Computed values

formula; symmetry; case; method; unpaired electrons (charge +1); unpaired electrons (charge 0)
tetragonal CsNaTe; No. 129; F incorporated on the Te sublattice (F_Te); r2SCAN+rVV10 with HSE06 band edges; 0.00; 1